According to r2SCAN+rVV10, a surface Ti atom (bonded to 5 N, and to N of the adsorbate; 0.1 Å below the adsorbate-free surface's top heavy atom) beside intact adsorbed HNEtMe on clean TiN(100) (coverage 0.86 × 10¹⁴ cm⁻²) has a smallest bonded Ti–N distance of 2.09 Å, a largest bonded Ti–N distance of 2.14 Å and a d(Ti–N_ads) of 2.36 Å.